Calculated properties

At the r2SCAN+rVV10 level, P21/c Hf0.5Zr0.5O2 with 3.12% of the cations replaced by Si and 3.12% by Ce (fully relaxed, single Hf15Zr15SiCeO64 SQS) shows a Q_Bader(Si), mean of 3.29 e, a Q_Bader(Hf), mean of 2.72 e, a Q_Bader(Zr), mean of 2.68 e, a Q_Bader(Ce), mean of 2.41 e and a Q_Bader(O), mean of -1.36 e.